First-principles data

We ran DFT (r2SCAN) on Pd4Au2Bi3 (space group C2/m) and found that its average interband contribution to Im(ε) in the 800–2500 nm range is 51. When ScZrN (space group P-6m2) is calculated with DFT (r2SCAN), the average interband contribution to Im(ε) in the 800–2500 nm range is 34. We ran DFT (r2SCAN) on PtSb2 (space group Pnnm) and found that its average interband contribution to Im(ε) in the 800–2500 nm range is 13. We ran DFT (r2SCAN) on Ru2NbAl (space group P4/mmm) and found that its average interband contribution to Im(ε) in the 800–2500 nm range is 16. We ran DFT (r2SCAN) on Sc2RuZn3 (space group R-3m) and found that its average interband contribution to Im(ε) in the 800–2500 nm range is 30. We ran DFT (r2SCAN) on LaRu2Ge2 (space group I4/mmm) and found that its average interband contribution to Im(ε) in the 800–2500 nm range is 20. We ran DFT (r2SCAN) on Ag7Au2Al2 (space group C2/m) and found that its average interband contribution to Im(ε) in the 800–2500 nm range is 41. When HoAu4 (space group I4/m) is calculated with DFT (r2SCAN), the average interband contribution to Im(ε) in the 800–2500 nm range is 26. We ran r2SCAN+rVV10 on La2Y2CBi2 (space group I4/mmm) and found that its average interband contribution to Im(ε) in the 800–2500 nm range is 15. We ran DFT (r2SCAN) on CuSeS (space group Pmn2_1) and found that its average interband contribution to Im(ε) in the 800–2500 nm range is 10. We ran DFT (r2SCAN) on Ba2Mg3AlGe4 (space group P-4m2) and found that its average interband contribution to Im(ε) in the 800–2500 nm range is 8.4. We ran DFT (r2SCAN) on LaPt3Ge (space group Cmcm) and found that its average interband contribution to Im(ε) in the 800–2500 nm range is 36. When Sm2Zn6Ge3 (space group P-62m) is calculated with DFT (r2SCAN), the average interband contribution to Im(ε) in the 800–2500 nm range is 19. When V5Zn2C3 (space group R-3m) is calculated with DFT (r2SCAN), the average interband contribution to Im(ε) in the 800–2500 nm range is 40. We ran DFT (r2SCAN) on EuNi2P2 (space group I4/mmm) and found that its average interband contribution to Im(ε) in the 800–2500 nm range is 30. We ran DFT (r2SCAN) on Ni5Si2P3 (space group Pbca) and found that its average interband contribution to Im(ε) in the 800–2500 nm range is 40. When NaHg6Tl (space group P4/mmm) is calculated with DFT (r2SCAN), the average interband contribution to Im(ε) in the 800–2500 nm range is 35. We ran DFT (r2SCAN) on ZrTi4In3 (space group P4/mmm) and found that its average interband contribution to Im(ε) in the 800–2500 nm range is 45. When La2AsSe (space group R-3m) is calculated with r2SCAN+rVV10, the average interband contribution to Im(ε) in the 800–2500 nm range is 0.47. We ran DFT (r2SCAN) on Ag9In2Bi (space group P4/mmm) and found that its average interband contribution to Im(ε) in the 800–2500 nm range is 43. We ran DFT (r2SCAN) on LaTi4N6 (space group Cmcm) and found that its average interband contribution to Im(ε) in the 800–2500 nm range is 8.4. We ran r2SCAN+rVV10 on Ag2ZnAlSe4 (space group I-4) and found that its average interband contribution to Im(ε) in the 800–2500 nm range is 5.3. When Y3Zn2 (space group P4/mmm) is calculated with DFT (r2SCAN), the average interband contribution to Im(ε) in the 800–2500 nm range is 27. When NiCu2P (space group R3m) is calculated with DFT (r2SCAN), the average interband contribution to Im(ε) in the 800–2500 nm range is 22.